DFT results

Q: What does a mean-field microkinetic model on rev-vdW-DF2 (worse than guessing on published processes) give for thermal atomic layer deposition of Mo on Mo(110) from MoO2I2 and H2, with MoO2I2 dosed first (doses: 10 Pa for 2 s then 100 Pa for 10 s, with 5 s purges) (remark: this model missed its lab check; saturation is unsure, as dense layers rebuild the surface; no growth of Mo; that may be false, as this functional puts deposition too far uphill; not yet steady)?
A: The net Mo growth per cycle (200 °C) is 0.0070 atoms/nm².